Simulation summary

formula & symmetry & case & method & remark & result \\
\hline
trigonal ZrHf$_4$S$_9$Se & P3m1, No. 156 & neutral interstitial hafnium (Hf$_{\mathrm{i}}$), 60-atom supercell & DFT-r2SCAN & - & largest on-site spin moment 0.000 μB \\
orthorhombic Au$_3$Ba$_2$ & Cmcm, No. 63 & - & DFT (LDA) & doubtful: it includes the strain energy of another functional's geometry & formation enthalpy -0.56 eV/atom \\
rhombohedral Ti$_2$Zr$_5$N$_7$ & R-3m, No. 166 & - & SevenNet-0 (machine-learned potential) & - & formation enthalpy -1.69 eV/atom \\
tetragonal Al$_3$Pd$_2$Co & P4/mmm, No. 123 & - & DFT-HSE06 & - & average DOS within approximately ±0.2 eV of the Fermi level 0.292 states/eV per atom; spin polarization near E$_F$ -20.45 %; largest on-site spin moment 1.452 μB \\
Y3Zn2Al3 & Cmcm & (110) surface, 8.1 Å film & HSEsol & doubtful: it includes the strain energy of another functional's geometry & surface energy 1.51 J/m² \\
Hf2ZrTiTe8 & C2/m & sheet, 1 layer & N12 & doubtful: it includes the strain energy of another functional's geometry & formation enthalpy -0.76 eV/atom \\
monoclinic FeZr$_{10}$Sb$_5$ & C2, No. 5 & neutral antimony monovacancy (V$_{\mathrm{Sb}}$) (next to 2 Fe and 8 Zr), 32-atom supercell & BEEF-vdW & - & average DOS within approximately ±0.4 eV of the Fermi level 1.032 states/eV per atom; spin polarization near E$_F$ 2.07 %; largest on-site spin moment 1.826 μB \\
PbSnTe2 & Pmma & neutral Sn-on-Pb antisite, 32-atom cell & DFT-r2SCAN & - & average DOS within approximately ±0.4 eV of the Fermi level 0.161 states/eV per atom \\
orthorhombic ZnSnO$_3$ (zinc metastannate) & Pnc2, No. 30 & (010)-oriented surface, d$_{slab}$ = 15.6 Å & MACE-MPA-0+D3(BJ) (machine-learned potential) & - & surface energy 1.47 J/m² \\
cubic AlCoRh$_2$ & Fm-3m, No. 225 & (110)-oriented surface, d$_{slab}$ = 4.2 Å & rMS-RPBEl & - & magnetic moment per atom 0.78 μ_B/atom \\
orthorhombic MoV$_3$ & Cmcm, No. 63 & - & rev-vdW-DF2 & - & average DOS within approximately ±0.2 eV of the Fermi level 1.342 states/eV per atom \\
Ba4CaTe5 & - & (11-20) film, about 10 Å thick ({110} on the underlying cubic axes), with Pb for the outermost Ba & DFT-r2SCAN & - & VBM depth below vacuum 5.29 eV \\
monoclinic ordered PdTe$_{0.5}$Se$_{1.5}$ & Pc, No. 7 & neutral palladium monovacancy (V$_{\mathrm{Pd}}$) (next to 4 Se and 2 Te), 24-atom supercell & DFT-PBEsol & - & average DOS within approximately ±0.4 eV of the Fermi level 0.572 states/eV per atom \\
tetragonal Rh$_4$Sc$_5$La & P4/mmm, No. 123 & neutral rhodium monovacancy (V$_{\mathrm{Rh}}$) (site 1 of 2), 40-atom supercell & DFT-r2SCAN & - & average DOS within approximately ±0.4 eV of the Fermi level 0.653 states/eV per atom \\
rhombohedral ordered W$_{1.5}$Mo$_{1.5}$Al & R32, No. 155 & germanium atom occupying an aluminum lattice site (Ge$_{\mathrm{Al}}$), 1/8 substitution & vdW-DF-cx & doubtful: it includes the strain energy of another functional's geometry & substitution energy 0.29 eV \\
Ru2PtNiAl4 & R-3m & (11-20) surface, 10.5 Å film & DFT-HSE06 & doubtful & average DOS within approximately ±0.2 eV of the Fermi level 0.245 states/eV per atom \\